Ni5GaTe2 (space group No. 139) by r2SCAN+rVV10 → imaginary dielectric function ε_2 (interband only) at 0.5 eV 38, imaginary dielectric function ε_2 (interband only) at 0.75 eV 34, imaginary dielectric function ε_2 (interband only) at 1 eV 24, imaginary dielectric function ε_2 (interband only) at 1.25 eV 35, imaginary dielectric function ε_2 (interband only) at 1.5 eV 36, imaginary dielectric function ε_2 (interband only) at 2 eV 24
TaCuAu2 (space group No. 99) by DFT (r2SCAN) → imaginary dielectric function ε_2 (interband only) at 0.5 eV 77, imaginary dielectric function ε_2 (interband only) at 0.75 eV 58, imaginary dielectric function ε_2 (interband only) at 1 eV 38, imaginary dielectric function ε_2 (interband only) at 1.25 eV 30, imaginary dielectric function ε_2 (interband only) at 1.5 eV 21, imaginary dielectric function ε_2 (interband only) at 2 eV 16
SrNiCuAl5 (space group No. 44) by DFT (r2SCAN) → imaginary dielectric function ε_2 (interband only) at 3 eV 19, imaginary dielectric function ε_2 (interband only) at 5 eV 5.5
TiTeS (space group No. 11) by r2SCAN+rVV10 → imaginary dielectric function ε_2 (interband only) at 0.5 eV 17, imaginary dielectric function ε_2 (interband only) at 0.75 eV 27, imaginary dielectric function ε_2 (interband only) at 1 eV 20, imaginary dielectric function ε_2 (interband only) at 1.25 eV 17, imaginary dielectric function ε_2 (interband only) at 1.5 eV 19, imaginary dielectric function ε_2 (interband only) at 2 eV 9.1